compound	symmetry	functional	remark	electron band mass [m₀]	measured
rhombohedral GaN	R3m, no. 160	r2SCAN	-	0.17	GaN (P63mc): electron mass = 0.2 m_e
C7F5N	Pc	rVV10	doubtful	5.16	-